{"compound": "N adatom on clean ZrN(100)", "system": "coverage of 0.73 nm⁻²", "method": "r²SCAN+rVV10", "shortest bond from adsorbate N to surface Zr [Å]": 2.00}